Compound; Symmetry; Method; Formation energy [eV/atom]
CuPt-type PtAg; -; r2SCAN meta-GGA; -0.08
LiRaBr3; I4/mcm; r2SCAN+rVV10; -2.18